{"compound": "Fe2CoPtNi2", "space_group": "P4mm", "method": "DFT (PBEsol)", "density of states within about 0.2 eV of the Fermi energy [states/eV per atom]": 0.972, "spin polarisation near the Fermi level [%]": -59.02, "VRH shear modulus G [GPa]": 91.39, "Hill-averaged Young's modulus [GPa]": 241.6, "second-order elastic constant C11 [GPa]": 401.8, "second-order elastic constant C12 [GPa]": 111.6}
{"compound": "Lu4 O1", "space_group": "Pm-3m, #221", "method": "OFR2", "density of states within about 0.2 eV of the Fermi energy [states/eV per atom]": 1.230}
{"compound": "Ag1 Sn2", "space_group": "I4/mcm, #140", "method": "DFT-LDA", "density of states within about 0.2 eV of the Fermi energy [states/eV per atom]": 0.395}
{"compound": "B2 iron monosilicide", "system": "(001) plane strained biaxially by +2%", "method": "HSE06 hybrid DFT", "density of states within about 0.2 eV of the Fermi energy [states/eV per atom]": 0.047, "strain energy per atom [meV atom⁻¹]": 15.72, "average in-plane stress (tensile positive) [GPa]": 12.14}
{"compound": "Cu2 La1 Sn3", "space_group": "P6/mmm, #191", "method": "HSE06 hybrid DFT", "remark": "doubtful", "density of states within about 0.2 eV of the Fermi energy [states/eV per atom]": 0.380}
{"compound": "BaCuSi", "space_group": "P63/mmc", "method": "DFT-LDA", "density of states within about 0.2 eV of the Fermi energy [states/eV per atom]": 0.704}
{"compound": "Ga1 Ta1 Ti1 Zn1", "space_group": "I-4m2, #119", "system": "same cell size and shape as ZrTiZnGa", "method": "DFT-LDA", "density of states within about 0.2 eV of the Fermi energy [states/eV per atom]": 0.594, "average Fermi velocity [10⁵ m/s]": 4.130}
{"compound": "Ag1 Co7", "space_group": "Fm-3m, #225", "method": "LDA (VWN)", "density of states within about 0.2 eV of the Fermi energy [states/eV per atom]": 1.300, "spin polarisation near the Fermi level [%]": -76.88, "highest spin moment of any atom [μB]": 1.672}